Formula & Symmetry & System & Functional & Remark & Result \\
\hline
gas-phase ion-pair formation e⁻ + HfCl4(PMe3) → HfCl3(PMe3)⁺ + Cl⁻ + e⁻ & - & - & ωB97M-V//ωB97X-D3(BJ) & not checked against measurements & thermodynamic energy threshold E$_{thr}$ at 0 K 7.04 eV \\
β-Si3N4(0001) with 6.0 OH and 6.0 NH per nm² & - & reaction Ru(tmm)(CO)3 → Ru(tmm)(CO)2* + CO (Ru(tmm)(CO)3 = tricarbonyl(trimethylenemethane)ruthenium) at a full inhibitor layer of (dimethylamino)trimethylsilane (bound by SiMe3(NMe2) + H* → SiC3H9* + C2H7N; 2.0 per nm²), less one molecule per cell,, 1.50 nm² cell, gas at 10 Pa & transition-state theory on HSE06-D3(BJ)//r2SCAN+rVV10 & not checked against measurements; an unconfirmed saddle; the slab has a lower form; with estimated vibrations & common logarithm of the net per-site reaction rate in s⁻¹ at 150 °C, competition from other reactions ignored -12.5; common logarithm of the net per-site reaction rate in s⁻¹ at 250 °C, competition from other reactions ignored -10.2; common logarithm of the net per-site reaction rate in s⁻¹ at 350 °C, competition from other reactions ignored -8.5 \\
bare rutile GeO2(110) & - & etch step HBr(g) → Br (on 1 Ge) + H (on 1 O) (HBr splitting its H-Br bond, starting over Ge and O), 1.07 nm² cell & r2SCAN+rVV10 & sensitive to the slab's thickness; charges from the smooth valence density & overall Bader (AIM) charge on the atoms of gas-phase origin with the products adsorbed on the surface 0.21 e \\
amorphous indium gallium zinc oxide with an atomic ratio of In:Ga:Zn = 1:1:4 & - & O atom (bonded to 1 In, 1 Ga and 1 Zn; 2.92 Å from the defect) at interstitial H (charge +1; as a hydroxyl; nearest metals Ga at 2.5 Å, Zn at 2.5 Å, Zn at 2.5 Å, Zn at 2.6 Å and Zn at 2.9 Å) & LAK on r2SCAN geometries & such values missed their lab check; a learned potential made the glass & C_Q (e²qQ/h) of ¹⁷O -3.73 MHz \\
gas-phase reaction Mo(O)HF2 → MoOF + HF & - & - & transition-state theory on PBE0-D3(BJ)//ωB97M-V & not checked against measurements; the products need a change of spin & lg(k∞/s⁻¹) at T = 200 °C -11.4; lg(k∞/s⁻¹) at T = 300 °C -7.0; lg(k∞/s⁻¹) at T = 400 °C -4.0 \\
Pca2₁ ZrO$_{2}$ with 6.25% Cd on cation sites, compensated by vacancies on 3.12% of O sites & - & unstressed, disorder represented by a single Zr$_{30}$Cd$_{2}$O$_{62}$ quasirandom cell & r2SCAN+rVV10 & - & ECN(Cd) 5.6; mean bond length at Cd sites 2.280 Å; ECN(Zr) 6.6; mean bond length at Zr sites 2.140 Å; ECN(O) 3.4; mean bond length at O sites 2.143 Å \\
rock salt GaN with Ge on 6.25% of the cation sites and compensating vacancies on 2.08% of the cation sites & - & stress-free, one quasi-random Ga44Ge3N48 cell & DFT (PBEsol) & the same calculation in r2SCAN+rVV10 missed its lab check & energy difference from the wurtzite phase, E − E$_{wurtzite}$ 788.4 meV per formula unit \\
Langmuir–Hinshelwood step acac(a) + CH$_{3}$OH(a) → Hacac(a) + CH$_{3}$O(a) over Co(0001) & - & Hacac: acetylacetone (enol), acac: acetylacetonate & rev-vdW-DF2 & this method missed its lab check & activation energy E$_{a}$ (reference: reactants adsorbed separately) 0.35 eV \\
the reaction Rh(Me-amd)(CO)2* → Rh(CH3NC(CH3)NCH2)(CO)2* + H* on Al/Rh-terminated RhAl(110) & - & Me-amd: N,N'-dimethylacetamidinate & rev-vdW-DF2 & this method missed its lab check & activation barrier relative to the adsorbed reactant 0.88 eV; E$_{TS}$ − E(gas-phase reactant) -2.15 eV \\
the reaction Si3H8* → SiH3SiH2* + SiH3* on Si-terminated tetragonal MoSi2(112) precovered with 12.1 O per nm² & - & 1.24 nm² cell & harmonic transition-state theory on RPBE//rev-vdW-DF2 & the layer has a lower arrangement that the search missed; the surface itself rearranges; may include a further rebuilding of the surface; a lower path, on which other bonds change too, may exist; only an estimate, as no saddle converged & log10 of the reactive sticking probability at 300 °C, assuming no blocking by the layer -20.7 \\
bare Mo(110) & - & ordered monolayer of the thiol C12H23F3S (R-SH → RS* + ½ H2, R = 12,12,12-trifluorododecyl), 4.77 molecules per nm², 1 per cell & BEEF-vdW on rev-vdW-DF2 geometries & not checked against measurements & monolayer formation energy per molecule from the uncoated substrate and the vapor (negative values favorable) -2.88 eV; work function of the bare surface 4.79 eV \\
dried non-crystalline SiO$_{2}$ with strained, surface-exposed Si and free OH at an areal density of 1.4 nm⁻² & - & C atom (bonded to 3 H and C) of intact adsorbed BuOH, 0.69 nm⁻² coverage & HSE06 ΔSCF on r2SCAN+rVV10 geometries & not checked against measurements; one small patch, and a learned potential made the glass; the surface is metastable, as it has a lower form & core-level C 1s binding-energy shift (relative to C bonded to 3 H and C in gaseous BuOH) 0.13 eV \\
4H-silicon carbide & - & pair made of the carbon self-interstitial and interstitial fluorine, 4H polytype, charge -2, spin 1/2, about Cs symmetry, nucleus: C with 4 Si at 1.84 to 1.90 Å, 2.64 Å from the atom with the most spin, mean of 2 alike & PBEsol on HSE06 geometries & - & ¹³C Fermi contact term a 60.6 MHz; axial component b of the carbon-13 hyperfine tensor (A∥ = a + 2b) 4.82 MHz; atomic spin population (Voronoi partitioning) 0.056 electrons \\
fluorinated monoclinic HfO2(-111), with 18.3 F per nm² & - & top Hf atom (originally bonded to already come out onto the surface, 6.3 Å from its site, and has 6 F) carrying 2 C2H5 (the surface has 2 F fewer), in a rebuilt form of the surface, 1.31 nm² cell & r2SCAN+rVV10 & the surface has many rebuilt forms, and lower ones may exist; the surface is metastable, as it has a lower form & q$_{Bader}$(Hf) 2.57 e; sum of the Bader charges of the ligands -1.03 e; outward shift of the Hf atom 0.07 Å; shortest bond length between the Hf atom and the surface 2.19 Å; number of remaining Hf–surface bonds 3 \\
silicon & - & pair made of interstitial carbon and interstitial hydrogen, ground-state structure at each charge state q & hybrid DFT (HSE06) & - & minimum eigenvalue of the elastic dipole tensor P(q = +1), electron chemical potential at the VBM (positive for a defect that expands the host) -2.6 eV; intermediate principal value of the elastic dipole tensor (positive = expansive) for charge state +1, Fermi level at the VBM 6.9 eV; most positive principal value of the elastic dipole tensor for charge state +1, Fermi level pinned at the VBM (positive for an expansive defect) 15.5 eV \\
clean a-Al$_{2}$O$_{3}$ slab & - & surface Al atom (bonded to 3 O, and to C of the adsorbate; 0.2 Å below the adsorbate-free surface's top heavy atom) beside reacted AlMe2Cl (split into C2H6Al (on Al and O) and Cl (on Al)), 0.90 nm⁻² coverage & r2SCAN+rVV10 & one small patch, and a learned potential made the glass; other products may be lower & length of the shortest aluminum–oxygen bond 1.68 Å; longest Al-O bond distance 1.78 Å; r(Al_surf–C_ads) 2.18 Å \\
ordered In$_{0.125}$Al$_{0.875}$N & #8 & substitutional titanium impurity at the indium site, ordered alloy & DD-RSH-CAM & less sure for a partly filled d or f shell; this method missed its lab check & (+/0) thermodynamic transition level above the valence band edge 3.89 eV; (+/0) thermodynamic transition level below the conduction band edge 1.34 eV \\
Al$_{3}$Ir & #194 & randomly distributed Ir vacancies, defect-to-lattice-site ratio 6.2:100, corresponding to 25% of the iridium positions & DFT (PBEsol) & the perfect host distorts too; many defects may have changed form on relaxing & root-mean-square displacement of atoms from their ideal lattice positions 0.32 Å; largest principal strain against the perfect crystal at equal volume (in any cell, uncertain by up to 2 points) 2.3 % \\
sinoite (disilicon dinitride oxide) & - & substitutional ruthenium impurity at the silicon site & r2SCAN with HSE06 band edges & such peaks were too low in GaN & PL band maximum ħω_max for radiative capture of a VBM hole in charge state -1 2.62 eV \\
Ce dopant on the Hf site at the 180° (100) domain wall in orthorhombic Pca2_1 HfO$_{2}$ & - & wall without tetragonal-mode reversal or polar-layer shift, one q = 0 defect per 51 Å² of wall, located at (0, 0, 0) in the non-polar parent cell & r2SCAN on r2SCAN+rVV10 geometries & not checked against measurements; the fixed cell favours places midway through a step & defect-to-DW binding energy (positive means attraction) 0.102 eV \\
clean (111) facet of Cu & - & reaction PhCOOH → C7H5O2* + H* (by O-H scission; PhCOOH = benzoic acid), at a gas pressure of 10 Pa, in a 0.88 nm² simulation cell & transition-state theory on optB88-vdW//r2SCAN+rVV10 & r2SCAN+rVV10 missed its lab check on sticking probabilities & Arrhenius parameter E$_{a}$ for the rate constant from the adsorbed state at 250 °C 0.65 eV; decadic logarithm of the rate coefficient in s⁻¹ for reaction out of the adsorbed state at 250 °C 6.4; base-10 logarithm of the reverse rate coefficient in s⁻¹ at 250 °C 5.2; decadic logarithm of the reaction probability per incident molecule at 250 °C -3.5 \\
non-crystalline InGaZnO$_{4}$ formed by cooling at 3 kelvin per picosecond & - & Ga atom (bonded to 4 O; 3.61 Å from the defect) at an O vacancy (charge 0; the missing O was bonded to 3 In; nearest metals In at 1.7 Å, In at 2.1 Å, In at 2.4 Å, Ga at 2.9 Å and Ga at 3.5 Å) & DFT (r2SCAN) & such values missed their lab check; a learned potential made the glass & NQCC C_Q for Ga-71 12.1 MHz; quadrupole asymmetry parameter η 0.22 \\
wurtzite GaN & P63mc & interstitial Mo, in its lowest form at each charge & DFT (r2SCAN) & not checked against measurements & (2+/+) thermodynamic transition level above the valence band edge 1.89 eV; linear pressure coefficient of ε(+2/+1) − E$_{VBM}$ -1 meV/GPa; ∂(E$_{CBM}$ − ε(+2/+1))/∂P 37 meV/GPa \\
(110) surface of germanium with every outermost atom terminated by a single hydrogen atom & - & etch step (*Ge)(*GeH)2GeH + HBr(g) → (*Ge)(*GeH)2GeBr + H2(g) (HBr replacing H), 1.36 nm² slab model & transition-state theory on rev-vdW-DF2//r2SCAN+rVV10 & r2SCAN+rVV10 missed its lab check on barriers & log10 reaction rate (s⁻¹ per free site, from gas, 1 Torr, 25 °C) -10.7; log10 reaction rate (s⁻¹ per free site, from gas, 1 Torr, 250 °C) -4.6; log10 reaction rate (s⁻¹ per free site, from gas, 1 Torr, 600 °C) -1.3; log base 10 of the per-second reaction rate constant of the adsorbed species at 25 °C -3.7; log base 10 of the per-second reaction rate constant of the adsorbed species at 250 °C 3.3 \\